HSEsol gives Ni5Pt3Pd6Al2 (C2) (remark: doubtful: it includes the strain energy of another functional's geometry) an alloy formation enthalpy from the I4/mmm parent compounds Pt4Pd3Al and Ni4Pd3Al of -85.00 meV/atom.
HSE gives Ni3PtPd3Al (C2/c) (remark: doubtful: it includes the strain energy of another functional's geometry) an alloy formation enthalpy from the I4/mmm parent compounds Pt4Pd3Al and Ni4Pd3Al of -80.06 meV/atom.